DFT results

| Compound | Symmetry | System | Functional | Remark | Weakest principal silicon-29 hyperfine coupling [MHz] | ²⁹Si principal hyperfine coupling constant (intermediate in magnitude) [MHz] | Silicon-29 hyperfine interaction along the principal axis of strongest coupling [MHz] |
|---|---|---|---|---|---|---|---|
| 3C-SiC | - | Mg atom occupying a Si lattice site, 3C polytype, charge 0, spin 1, about C3v symmetry, nucleus: Si with 4 C at 1.86 to 1.89 Å, 1.86 Å from the atom with the most spin, mean of 6 alike | HSE06 | the isotropic part lacks core polarization | 9.85 | 11.3 | 11.9 |
| diamond cubic Si | Fd-3m | substitutional S paired with a Ni interstitial, charge +1, spin 1/2, about C1 symmetry, nucleus: Si with 4 Si at 2.35 to 2.37 Å, 4.79 Å from the atom with the most spin | HSE06 | the isotropic part lacks core polarization | -29.3 | -29.5 | -36.9 |